InGaSSe, sheet
functional: DFT (PBEsol)
electron affinity: 4.47 eV

BiSbTe3, ultrathin sheet
functional: DFT (LDA)
electron affinity: 4.56 eV

TlGaSeTe, ultrathin sheet
functional: DFT (PBEsol)
remark: doubtful
electron affinity: 3.90 eV

WMoS4, ultrathin sheet, +3% in-plane uniaxial strain perpendicular to the shortest lattice vector, other dimensions fixed
functional: DFT (PBEsol)
electron affinity: 4.23 eV

GeSb2Se4, ultrathin sheet
functional: hybrid DFT (HSE06)
remark: doubtful
electron affinity: 5.52 eV

MoSTe, ultrathin sheet
functional: DFT (PBE)
remark: doubtful
electron affinity: 3.37 eV

Cu2WS2Se2, sheet
functional: HSEsol
remark: doubtful
electron affinity: 4.11 eV

InGaS2, ultrathin sheet, keeping the InGaSe2 lattice
functional: PBEsol+D3
remark: doubtful
electron affinity: 4.84 eV

CaSnO2, sheet, -1.6% biaxial strain in its plane
functional: HSE06@PBE
electron affinity: 1.78 eV

WMo2S6, ultrathin sheet, biaxial in-plane strain ε = +1.6%
functional: DFT (PBEsol)
electron affinity: 4.35 eV

WSe2 (tungsten diselenide), ultrathin sheet
functional: DFT (PBE)
electron affinity: 3.52 eV

In5GaS6, ultrathin sheet
functional: r2SCAN+rVV10
remark: doubtful
electron affinity: 4.25 eV

SrSbSe2Cl, ultrathin sheet
functional: DFT (PBE)
electron affinity: 4.99 eV

GaS (gallium(II) sulfide), ultrathin sheet, keeping the GaSe lattice
functional: DFT (r2SCAN)
electron affinity: 4.61 eV

BiSbS3, sheet, +1.6% biaxial strain in its plane
functional: HSE06@PBE
remark: doubtful
electron affinity: 5.19 eV

Zr3S4Se2, sheet
functional: DFT (PBEsol)
electron affinity: 5.29 eV

Mo2SeS3, ultrathin sheet
functional: DFT (PBE)
electron affinity: 3.90 eV

SnSe, sheet, -0.75% biaxial strain in its plane
functional: WC
electron affinity: 3.56 eV

MoO3, sheet, +1.6% biaxial strain in its plane
functional: revPBE
electron affinity: 6.36 eV

CdCl2 (cadmium chloride), ultrathin sheet
functional: DFT (r2SCAN)
electron affinity: 3.70 eV

Hf2ZrS6, ultrathin sheet
functional: HSEsol
electron affinity: 5.05 eV

W2Se3Te, sheet, +3.2% biaxial strain in its plane
functional: hybrid DFT (HSE06)
remark: doubtful
electron affinity: 3.75 eV

MoSSe, sheet, +3% biaxial strain in its plane
functional: DFT (r2SCAN)
remark: doubtful
electron affinity: 4.34 eV

Mo2SeTe3, ultrathin sheet, uniaxial ε = -1% along the shortest lattice translation
functional: hybrid DFT (HSE06)
remark: doubtful
electron affinity: 3.78 eV

ZrS2 (zirconium disulfide), ultrathin sheet
functional: HSEsol
electron affinity: 5.11 eV

Sb2Te3, sheet, +1% biaxial strain in its plane
functional: DFT (PBE)
electron affinity: 4.48 eV

SrSnF2I2, sheet, on the lattice of CaSnF2I2
functional: DFT (LDA)
remark: doubtful
electron affinity: 3.93 eV

GaSe, sheet, +2% biaxial strain in its plane
functional: DFT (r2SCAN)
electron affinity: 3.98 eV

GeSc2Se4, ultrathin sheet
functional: rev-vdW-DF2
remark: doubtful
electron affinity: 5.17 eV

W2MoS6, ultrathin sheet, +2.4% in-plane uniaxial strain perpendicular to the shortest lattice vector, other dimensions fixed
functional: DFT (PBEsol)
electron affinity: 4.15 eV

Bi2In2Se3TeS2, sheet
functional: HSE06@PBE
remark: doubtful
electron affinity: 4.53 eV

Bi2Se2Te, ultrathin sheet, biaxial in-plane strain ε = -1.6%
functional: DFT (LDA)
electron affinity: 4.79 eV